formula & theory & thermal ionization energy of the first trapped electron [eV] & ionic relaxation energy for the first excess electron [eV] & optical trap energy of the first electron [eV] & U (correlation energy) [eV] & E_B [eV] \\
\hline
three-coordinated O vacancy next to the Al dopant in the polar phase of HfO2 (Δμ(O) = −2 eV) & VASP (PBEsol, Makov-Payne) & 1.19 & 1.03 & 2.22 & 0.172 & 1.19 \\